{"compound": "the reactant complex of the gas-phase reaction Al(CH3)3 + cyclo[NHSiH2NHSiH2] → Al(cyclo[NSiH2NHSiH2])(CH3)2 + CH4", "system": "singlet; second reactant: a molecular model of a silazane ring of two Si; surface modeled: silicon nitride", "method": "ωB97X-D3(BJ)", "remark": "a structure keeps a stray imaginary mode", "entropy with respect to the infinitely separated reactants (298 K, 1 bar) [J/(mol K)]": -171.6}